At the r2SCAN+rVV10 level, melt-quenched amorphous indium tin hafnium oxide (Sn/(In+Sn+Hf) = 0.23, Hf/(In+Sn+Hf) = 0.11) (remark: a learned potential made the glass) shows a mass density ρ_m of 7.103 g/cm3, a Young's modulus of 114.512 GPa, an avg. CN of cations of 5.794, an average bond distance of 2.131 Å and an energy of formation from the elements of -2.006 eV/atom.
According to r2SCAN+rVV10, amorphous Si63La24Ca13 oxide (remark: a learned potential made the glass) has a mass density ρ_m of 3.534 g/cm3, a Young's modulus of 69.967 GPa, an avg. CN of cations of 5.032, an average bond distance of 2.045 Å and an energy of formation from the elements of -3.230 eV/atom.
At the r2SCAN+rVV10 level, melt-quenched amorphous Te-Sn (14 at.% Sn, balance Te) (remark: a learned potential made the glass) shows a mass density ρ_m of 5.927 g/cm3, a Young's modulus of 21.065 GPa, a mean number of nearest neighbours of 2.677, an average bond distance of 2.924 Å and an energy of formation from the elements of 0.039 eV/atom.
According to r2SCAN+rVV10, melt-quenched amorphous tin gallium oxide (Ga/(Sn+Ga) = 0.31) (remark: a learned potential made the glass) has a dens. of 6.25 g/cm3.
According to r2SCAN+rVV10, melt-quenched amorphous Te-Ga-Si-Sb (27 at.% Ga, 19 at.% Si and 8 at.% Sb, balance Te) (remark: a learned potential made the glass) has a dens. of 5.01 g/cm3.
According to r2SCAN+rVV10, melt-quenched amorphous zirconium hafnium niobium strontium oxide (Hf/(Zr+Hf+Nb+Sr) = 0.26, Nb/(Zr+Hf+Nb+Sr) = 0.23, Sr/(Zr+Hf+Nb+Sr) = 0.15) (remark: a learned potential made the glass) has a dens. of 6.09 g/cm3.
At the r2SCAN+rVV10 level, melt-quenched amorphous Te-As (45 at.% As, balance Te) (remark: a learned potential made the glass) shows a dens. of 5.37 g/cm3.
At the r2SCAN level, a-Fe-B-C (28 at.% B and 5 at.% C, balance Fe) (remark: a learned potential made the glass) shows a dens. of 7.08 g/cm3.